First-principles data

WC predicts that the (11-20) rhombohedral Sn$_4$GeSeTe$_4$ surface [R3m, No. 160] (8.7 Å slab) has a VBM depth below vacuum of 4.67 eV. GGA-PBEsol predicts that the (010) monoclinic Hg$_3$ZnSe$_2$Te$_2$ surface [Cm, No. 8] (8.7 Å slab) has a VBM depth below vacuum of 5.14 eV. HSE06@PBE gives a free-standing 2D crystal of rhombohedral Hf$_2$ZrS$_6$ [R-3, No. 148] (1-layer slab) a VBM depth below vacuum of 6.91 eV. HSE06@PBE predicts that the (11-20) surface plane of hexagonal CaHCl (calcium hydride chloride) [P6$_3$/mmc, No. 194] (5.8 Å slab) has a VBM depth below vacuum of 5.29 eV. HSE predicts that the (11-20) 2H-aluminum monophosphide surface (5.8 Å slab) has a VBM depth below vacuum of 6.27 eV. LDA gives the (10-10) 4H-carborundum surface (hydrogen-terminated film, 10.7 Å thick) a VBM depth below vacuum of 4.94 eV. r2SCAN+rVV10 gives the (110) surface of MgO [Fm-3m] (8.9 Å film) a VBM depth below vacuum of 4.89 eV. In experiments on MgO (Fm-3m), the ionisation energy is 6.7 eV (MIES). HSE06@PBE predicts that a free-standing 2D crystal of 2H-stannic sulfide [P-3m1, No. 164] (1-layer slab) has a VBM depth below vacuum of 7.32 eV. When SnS2 (P-3m1) is measured, the ionisation energy is 6.44 eV (single crystal, 300 K, slight surface contamination, possible band bending, XPS). LDA predicts that the (100) surface of anatase-type SnO2 [I41/amd] (4.0 Å film) has a VBM depth below vacuum of 7.64 eV. In experiments on SnO2 (P42/mnm), the ionisation energy is 7.9 eV (valence band maximum relative to vacuum). LDA predicts that the (001) tetragonal sodium tetrahydridoborate surface [P4$_2$/nmc, No. 137] (14.5 Å slab) has a VBM depth below vacuum of 6.86 eV. HSE06@PBE gives the (010) orthorhombic calcium difluoride surface (8.9 Å slab) a VBM depth below vacuum of 9.49 eV. Measurements on CaF2 (Fm-3m) find an ionisation energy of 11.96 eV (printed as work function, counted from valence band top). GGA-PBEsol gives the (11-20) surface of GaAlO3 [R3c] (4.9 Å film) a VBM depth below vacuum of 6.85 eV. PBE+D3 predicts that the (11-20) trigonal SnCd$_2$Se$_2$Te surface [P-3m1, No. 164] (4.2 Å slab) has a VBM depth below vacuum of 5.25 eV. GGA-PBEsol predicts that the (11-20) rhombohedral In$_4$GaP$_3$As$_2$ surface [R3m, No. 160] (4.2 Å slab) has a VBM depth below vacuum of 5.32 eV. GGA-PBE gives the (110) tetragonal WSiO$_4$ surface [I4$_1$md, No. 109] (8.7 Å slab) a VBM depth below vacuum of 4.72 eV. PBE+D3 gives the (100) orthorhombic Ga$_3$PAs$_2$ surface [Imm2, No. 44] (6.0 Å slab) a VBM depth below vacuum of 5.16 eV.